VEuKSe4 (P2_1/m) was studied in DFT-HSE06, where its calculated Eg^dir equals 1.10 eV. Within DFT-HSE06, NpO2(SO4) (P21/c) is found to have a calculated Eg^dir of 3.42 eV. Sr2EuPtO6 (P21/c) was studied in DFT-HSE06, where its calculated Eg^dir equals 0.96 eV. Zr2ZnF11 (C2/c) was studied in DFT-HSE06, where its calculated Eg^dir equals 2.25 eV. gallium oxide (Pbcn) was studied in DFT-r2SCAN, where its calculated Eg^dir equals 3.42 eV. In the lab, Ga2O3 (β, C2/m) shows a smallest direct gap of 4.9 eV (ARPES). C7H9Cl3GaN (P-1) was studied in r2SCAN+rVV10, where its calculated Eg^dir equals 3.97 eV. Within DFT-HSE06, Ra2PI (R-3m) is found to have a calculated Eg^dir of 1.93 eV, a calculated Eg (with SOC) of 1.80 eV and a calculated SOC-corrected minimum direct gap of 1.80 eV. U2KCsO7 (P4/mmm) was studied in DFT-HSE06, where its calculated Eg^dir equals 3.64 eV, its calculated Eg (with SOC) equals 2.78 eV and its calculated SOC-corrected minimum direct gap equals 3.18 eV. Within DFT-HSE06, C18H6F10 (P-1) is found to have a calculated Eg^dir of 2.34 eV and a calculated Eg (with SOC) of 2.34 eV. Within DFT-HSE06, C22H22CoN8O6S2 (P-1) is found to have a calculated Eg^dir of 3.60 eV. C5H8N2O (P-1) was studied in DFT-HSE06, where its calculated Eg^dir equals 6.52 eV and its calculated Eg (with SOC) equals 6.50 eV. Within r2SCAN+rVV10, Pa2IBr8 (C2/m) is found to have a calculated Eg^dir of 0.41 eV and a calculated Eg (with SOC) of 0.33 eV.